Computed values

compound, symmetry, case, theory, result
monoclinic HfO2, No. 14, "Hf-site Sc complexed with Hf-site W (ScHf–WHf), charge +1, atom: Sc with 7 O at 2.04 to 2.30 Å, part of the defect", DFT (r2SCAN), ground-state partial charge on scandium from Bader analysis 2.12 e
TaC, No. 225, Ta-site Sc (ScTa), DFT (r2SCAN), "Bader charge on Sc 1.70 e; Sc site moment, m(Sc) 0 Bohr magnetons; relaxation volume 1.3 Å3; shortest Sc-C interatomic distance 2.26 Å"